First-principles data

Fe3GaPb2 [P6/mmm] by r2SCAN meta-GGA -> net magnetic moment μ 0.00 μ_B/atom
Cu2MnI4 [I-42m], on the lattice of Cu2CoI4 by DFT (PBEsol) -> net magnetic moment μ 0.00 μ_B/atom
ZrMn2As2 [I4/mmm, #139] by MS-PBEl -> net magnetic moment μ 1.16 μ_B/atom
CoAlGe [P4/nmm, #129], ε_biax = -1% in the (110) plane by r²SCAN+SOC -> net magnetic moment μ 0.19 μ_B/atom